Simulation summary

With RPBE//rev-vdW-DF2, we obtain for the RuOF₄ adsorbate on Ru(0001) (remark: the same calculation in rev-vdW-DF2 missed its lab check) an energy of adsorption (negative = exothermic) of -2.98 eV and a formation energy taking Ru(s), HF(g), H₂O(g) and H₂(g) as the reference states of 1.61 eV. With r2SCAN+rVV10//rev-vdW-DF2, we obtain for MoCl₄* on H-precovered Mo(110), 10.7 H nm⁻² (1.12 nm² surface supercell) (remark: the same calculation in rev-vdW-DF2 missed its lab check on clean surfaces; it may split as it lands) an energy of adsorption (negative = exothermic) of -4.52 eV.